DFT results

Compound  Space group  Case  Theory  Remark  Formation energy E_f [eV]
hexagonal InTe  P6̄m2  V_Te⁰ defect (site 2 of 2), 32-atom cell, Te-rich  SevenNet-0+D3(BJ) (machine-learned potential)  -  1.67
NbMo3S5Se3  P3m1  neutral Se-on-S antisite (site 3 of 5), 36-atom cell, from the pure elements  DFT-LDA  doubtful: it includes the strain energy of another functional's geometry  0.76
rhombohedral ordered Sn₀.₁₂₅Ge₀.₆₂₅Si₀.₂₅  R3m  V_Ge⁰ defect (site 4 of 5), 32-atom cell, from the pure elements  PET-OMat-S (machine-learned potential)  -  2.53
WMoSe3Te  P3m1  neutral Se vacancy (site 6 of 6), 36-atom cell, from the pure elements  rev-vdW-DF2  -  3.32
rhombohedral NaBiTi₂O₆  R3  V_Bi⁰ defect, 40-atom cell, from the pure elements  DFT (PBE)  doubtful: it includes the strain energy of another functional's geometry  5.04
monoclinic CdZn₃S₂Se₂  Cm  V_S⁰ defect (next to 3 Cd and 1 Zn), under +2.4% of biaxial strain in the (11-20) plane (on the ordered crystal's own axes), 32-atom cell, from the pure elements  DFT (PBEsol)  -  2.69
B27 TiSi  -  V_Si⁰ defect, 32-atom cell, Si-rich  PET-MAD-S 1.6 (machine-learned potential)  -  2.34
A15 Nb₃Ir  -  V_Nb⁰ defect, 32-atom cell, Ir-rich  PET-MAD-S 1.6 (machine-learned potential)  -  2.26
rutile GeO₂  P4₂/mnm  V_Ge⁰ defect, 24-atom cell, O-rich  SevenNet-l3i5 (machine-learned potential)  -  6.57
InGaAl2Se6  R3  neutral H interstitial, 30-atom cell, from the pure elements  rev-vdW-DF2  doubtful: it includes the strain energy of another functional's geometry  1.26
orthorhombic AlB₂N₂P  Imm2  V_B⁰ defect (next to 4 N), 30-atom cell, from the pure elements  revTPSS  doubtful: it includes the strain energy of another functional's geometry  -0.75
alpha-cristobalite SiO₂  P4₁2₁2  V_Si⁰ defect, 24-atom cell, O-rich  DFT (PBEsol)  -  7.39
tetragonal Ba₂PbTiO₆  P4mm  V_Ti⁰ defect, 40-atom cell, from the pure elements  r2SCAN meta-GGA  -  16.11
cubic TaRuSb  F4̄3m  V_Sb⁰ defect, 24-atom cell, from the pure elements  DFT (PBEsol)  -  5.56
trigonal RuIrBr₆  P3̄1m  Brᵢ⁰ defect, 24-atom cell, from the pure elements  PBE+D3(BJ)  -  1.59
rhombohedral Ag₂HfWS₆  R3  Liᵢ⁰ defect, 30-atom cell, from the pure elements  DFT-LDA  doubtful: it includes the strain energy of another functional's geometry  -2.06